{"compound": "CsAg3Se2", "space_group": "C2/m", "method": "r²SCAN", "electronic dielectric permittivity ε_el (r2SCAN meta-GGA)": 7.19}